Calculated properties

non-crystalline InGaZnO4, O atom (neighbours Zn at 1.91 Å (which has 4 O), In at 2.05 Å (5 O), In at 2.07 Å (6 O), Zn at 2.44 Å (4 O); 2.58 Å from the defect) at an O vacancy holding two H (charge 0; as two H on metals; the missing O was bonded to 2 In, 1 Ga and 1 Zn; nearest metals Ga at 2.1 Å, In at 2.2 Å, Zn at 2.3 Å, In at 2.5 Å and Zn at 3.2 Å); r2SCAN ΔSCF (remark: not checked against measurements; a learned potential made the glass); core-electron binding energy shift ΔCEBE of O 1s from the O mean in the defect-free film -0.77 eV